{"compound": "Y3Mg3RhZn2", "space_group": "P-62m", "method": "r²SCAN", "colour CIELAB (L*)": 82, "colour CIELAB (a*)": -1, "colour CIELAB (b*)": 13, "colour CIELAB (C*)": 13}
{"compound": "orthorhombic Ti3RhSi3", "space_group": "Cmcm", "method": "r²SCAN", "width of hyperbolic range [eV]": 0.00, "mean interband ε2 from 800 to 2500 nm": 43}